Calculations on PdZr6N4 (Cmcm) with r2SCAN meta-GGA yield a ρλ along the worst axis of 31.7 ×10⁻¹⁶ Ω m².

Calculations on Sc5Zr5Bi6 (Amm2) with r2SCAN meta-GGA yield an E_form of -0.6 eV per atom.

With r2SCAN shifted to the HSE06 gap, we obtain for hexagonal NaBC (P6̄m2) a calculated optical absorption onset relative to Eg of 0.99 eV, a direct absorption edge (α = 10 μm⁻¹) of 2.03 eV and an ideal PCE at 0.5 μm absorber thickness (direct transitions only) of 9.5 %.

With r2SCAN meta-GGA, we obtain for Lu3Ge4 (Cmcm) a first-neighbor distance r(Ge–Ge) of 2.58 angstrom and a closest Lu–Ge contact distance of 2.81 angstrom.

Calculations on orthorhombic BaSrAu (Pbca) with r2SCAN meta-GGA yield an electronic density of states N(EF) with SO coupling of 0.93 per eV per atom.

Calculations on NaPb2IrO6 (R3) with HSE06 hybrid DFT yield a calculated Eg^dir of 0.46 eV.

With r2SCAN meta-GGA, we obtain for Ta2NiPd6 (P42/mnm) a Ni quadrupolar coupling magnitude of 23.6 MHz and a highest-frequency Ni NQR line of 11.9 MHz.

With r2SCAN+rVV10, we obtain for tetragonal RbNa₂VS₄ (I4̄2m) a mean Rb Bader volume of 27.9 Å³, a mean Na Bader volume of 10.6 Å³, a mean V Bader volume of 9.7 Å³ and a mean S Bader volume of 37.6 Å³.

With r2SCAN meta-GGA, we obtain for tetragonal Cu₃SnS₄ an optical absorption per unit volume of a small spherical particle in water between 400 and 700 nm of 10 μm²/μm³ and an optical absorption per unit volume of a small spherical particle in water between 700 and 1350 nm of 15 μm²/μm³.

Calculations on rhombohedral Mg₂Ni₃Sn (R3̄m) with r2SCAN meta-GGA yield an avg. Bader charge (Mg) of 1.58 e, an avg. Bader charge (Ni) of -0.87 e and an avg. Bader charge (Sn) of -0.54 e.

With r2SCAN meta-GGA, we obtain for tetragonal Ba₂Tb₂Cu₂Ti₂O₁₁ (P4/mmm) an ab-plane hole mass of 0.39 m₀.

Calculations on monoclinic TlPaI₆ (C2/m) with r2SCAN+rVV10 shifted to the HSE06 gap yield a refractive index at 589 nm for light polarized along b of 2.33, a refractive index n for 589 nm light polarised at 3° to the c axis of 2.38 and a principal refractive index at 589 nm (axis close to the bc-plane normal) of 2.45.

With r2SCAN meta-GGA, we obtain for hexagonal Hf₄AuAlN₂ (P6̄m2) a mean Hf Bader volume of 13.8 Å³, a mean Au Bader volume of 24.9 Å³, a mean Al Bader volume of 22.2 Å³ and a mean N Bader volume of 11.9 Å³.

Calculations on hexagonal Pa₂ScB₆C₃ (P6/mmm) with r2SCAN meta-GGA yield a protactinium 6d occupation number per atom of 2.4, a protactinium 5f occupation number per atom of 1.7, a protactinium 5f band centre (filled states only, Fermi level at zero) of -1.59 eV, a scandium 3d occupation number per atom of 1.8, a scandium 3d band centre (filled states only, Fermi level at zero) of -3.18 eV and a boron 2p occupation number per atom of 2.4.

With r2SCAN+rVV10, we obtain for CsNpSn2Br8 (P-1) a VB effective density of states at 300 K of 4.2e+20 cm^-3, a VB1–VB2 splitting in the spin channel of the VBM of 0.07 eV and an energy distance to the opposite-spin VBM of 1.15 eV.

With r2SCAN+rVV10, we obtain for triclinic C₉H₄Cl₃IO (P1̄) an avg. Bader charge (C) of 0.11 e, an avg. Bader charge (H) of 0.11 e, an avg. Bader charge (O) of -1.13 e, an avg. Bader charge (I) of 0.42 e and an avg. Bader charge (Cl) of -0.23 e.